Computed values

Q: What does DFT-HSE06 give for CsInSi7Te12 in #1?
A: The formation energy is -0.3 eV/atom.